With rev-vdW-DF2//r2SCAN+rVV10, we obtain for the etch step *Al + *OH + HF(g) → *Al-F + H2O(g) (HF turning OH into H2O) on Al₂O₃(11̄02) (α phase) with a hydroxylated surface of 4.1 terminal and 4.1 bridging OH per square nanometre (1.22 nm² cell) (remark: not checked against measurements; a better way to the gas may need less; no saddle was found) an overall activation energy (maximum energy rise from any state to any later state, desorption included) of 1.65 eV. Calculations on F in-diffusion at the Ru/Si-terminated CsCl-type RuSi(110) surface (the most weakly bound atom of an adsorbed layer of 9.6 F atoms/nm² (7 per cell), with the others left on the surface, from its most stable site on the surface to that up to 2.15 Å deep) with BEEF-vdW on rescaled rev-vdW-DF2 geometries (remark: not checked against measurements; metastable, as a structure with another adatom moved lies lower; the saddle leads to a state with a displaced host atom) yield an overall barrier height excluding zero-point energy of 3.93 eV.